Simulation summary

Cu2InAlSe2S2 (P1) / r2SCAN / volume 21 Å³ per atom
Mg3CdTe4 (P-4m2), Co on Cd's site / the study of a defect in HSE06 (in r2SCAN+rVV10's lattice) / defect's acceptor level by HSE06, above the valence-band top 2.26 eV / defect's deepest level by HSE06, from the nearer band edge 0.51 eV
tetragonal Ag₇Ga(2 0 1) (P4/mmm), slab: large / r2SCAN / adsorption energy of H2O by r2SCAN -0.22 eV / adsorption energy of NH3 by r2SCAN -0.44 eV / adsorption energy of H2O less that of NH3 by r2SCAN 0.215 eV
ScHf4TaGe4 (P4/m) / PBEsol / net magnetic moment 0.0 μB per atom
Cu2AlBS4 (I-4), (101) surface / r2SCAN (remark: from the mean of two faces 0.3 eV apart) / semilocal electron affinity 3.43 eV / semilocal ionisation energy 5.58 eV
trigonal BaMg₂P₂ (P-3m1) / HSE06 with spin-orbit coupling where it matters, averaged at 300 K, over all directions / mean hole mass in HSE06 0.72 mₑ
orthorhombic VNiB (Cmcm) / r2SCAN / formation energy -0.6 eV per atom
hexagonal DyIr₃B₂(10-11) (P6/mmm) / the study of adsorption in HSE06+D4 (starting from r2SCAN's structures) / adsorption energy of S by HSE06+D4 -2.73 eV
monoclinic Sr₁₆BiSc₁₅O₄₀ (Cm), start: r²SCAN / G0W0@r2SCAN / least direct gap by G0W0 from r2SCAN 5.02 eV / excess of the least direct gap over the band gap by G0W0 from r2SCAN 0.01 eV
beta-NiZn (Pm-3m), (110) surface / r2SCAN+rVV10 / work function 4.9 eV
orthorhombic Bi₃TaO₇(0 1 1) (C222₁) / r2SCAN / surface energy 0.6 J/m²
CdIn4Sb4Se (R3m) / HSE06+D3 / net magnetic moment 0.0 μB per atom
hexagonal barium cobalt orthosilicate (P6₃) / HSE06 / calculated least direct gap 4.44 eV
CuTaO3 (C2/m) / r2SCAN, without spin-orbit coupling, over all directions / mean electron effective mass 4.12 electron masses
hexagonal BaAg₃Te₃ (P6₃/m) / r2SCAN+rVV10 / bulk modulus 16 GPa
tetragonal TaPt₆Zn (P4/mmm) / r2SCAN / bulk modulus 259 GPa
Fe3Co2 (I4/mmm), (107) surface / r2SCAN / work function 4.6 eV
tetragonal BeCAs₂ (I-42d) / r2SCANh / volume 14 Å³ per atom
Ni2CrS4 (Imma), (011) surface / r2SCAN / surface energy 1.0 J/m²
tetragonal TaReC (P4/nmm) / r2SCAN / calculated band gap 0.0 eV
YCo(CN)6 (P63/mmc), interstitial Zn / LDA / binding energy of one added Zn atom -1.51 eV / voltage for one added Zn atom -0.75 V / volume that one added Zn atom takes up -0.6 Å³ / change of the cell's net moment with one Zn atom added 0.00 μB
SrLaCuS3 (Pnma) / r2SCAN / electronic permittivity by r2SCAN 6.61
tetragonal Tl₂CdSnTe₄ (I-42m) / a search for surface states (r2SCAN) (remark: may differ on a face or cut of like energy; a narrow gap among heavy atoms, without spin-orbit coupling) / calculated reach of empty surface states into the gap 0.00 eV / calculated reach of filled surface states into the gap 0.00 eV / calculated part of the gap that surface states fill 0.00 eV
tetragonal LiCoGa₅ (P4/mbm) / r2SCAN / density 6.69 g/cm³ / energy above competing phases 128 meV/atom / cohesive energy 3.03 eV/atom / states at Fermi level 0.10 per eV per atom